Calculated properties

compound, space group, case, method, result
Sc2MnAlBi, "P1, no. 1", -, r2SCAN+rVV10, heat of formation -0.5 eV/atom
In2Sn3Si2, P1, no spin, r2SCAN meta-GGA, atomic volume 29 Å³ per atom
AgGaTeS, "Cc, no. 9", (010) facet, r2SCAN+rVV10, specific surface energy 0.4 J m⁻²
Ca2Ni7, R-3m, -, r2SCAN meta-GGA, calculated energy gap 0.0 eV